Crystal & Space group & System & Functional & Remark & Result \\
\hline
BN & F-43m & vacancy of N next to interstitial H, charge +2, C3v symmetry, atom: the defect's H, with 1 B as neighbours & r2SCAN meta-GGA & the H fills the vacancy & largest eigenvalue of the on-site force-constant matrix (all other atoms held fixed) 5.15 eV/Å²; on-site IFC (intermediate axis, other atoms fixed) 3.86 eV/Å²; smallest eigenvalue of the on-site force-constant matrix with all other atoms held fixed 3.78 eV/Å²; ΔZPE (H − D, harmonic approximation) 56 meV \\
4H-SiC & P63mc & S on C's site next to S on C's site, 4H polytype, charge 0, Cs symmetry, atom: the defect's S, with 4 Si as neighbours & r2SCAN meta-GGA & - & largest eigenvalue of the on-site force-constant matrix (all other atoms held fixed) 19.7 eV/Å²; on-site IFC (intermediate axis, other atoms fixed) 18.6 eV/Å²; smallest eigenvalue of the on-site force-constant matrix with all other atoms held fixed 15.6 eV/Å² \\
rutile GeO2 & - & complex of substitutional N on the O site and substitutional N on the O site, charge -1, C1 symmetry, atom: the defect's N with the longer distance to its nearest Ge, with 3 Ge as neighbours & r2SCAN meta-GGA & - & largest eigenvalue of the on-site force-constant matrix (all other atoms held fixed) 35.4 eV/Å²; on-site IFC (intermediate axis, other atoms fixed) 23.9 eV/Å²; smallest eigenvalue of the on-site force-constant matrix with all other atoms held fixed 8.65 eV/Å² \\
cubic BAs & F-43m & complex of substitutional C on the As site and interstitial H, charge 0, C3v symmetry, atom: the defect's H, with 1 C and 1 B as neighbours & r2SCAN meta-GGA & - & largest eigenvalue of the on-site force-constant matrix (all other atoms held fixed) 12.4 eV/Å²; on-site IFC (intermediate axis, other atoms fixed) 2.20 eV/Å²; smallest eigenvalue of the on-site force-constant matrix with all other atoms held fixed 2.18 eV/Å²; ΔZPE (H − D, harmonic approximation) 60 meV \\